r²SCAN+rVV10 predicts that the reaction C(CH3)3* → H* + CH2C(CH3)2(g) (β-hydride elimination; the group's β H atom goes to a surface As atom that is two bonds from its site) at the two atoms of one dimer (As-C(CH3)3 and bare As) on otherwise clean GaAs(001)-c(4×4)β (central member of a block of dimers, supercell area 1.28 nm²) (remark: the saddle covers only part of the step) has a H-As distance at the transition state (a bond that the reaction forms) of 1.78 Å, a C-H distance at the transition state (a bond that the reaction breaks) of 1.43 Å, a As-C distance at the transition state (a bond that the reaction breaks, shorter of two) of 4.06 Å, a As-C distance at the transition state (a bond that the reaction breaks, longer of two) of 4.64 Å and a lower bound on the transition state's imaginary frequency of 1048 cm-1.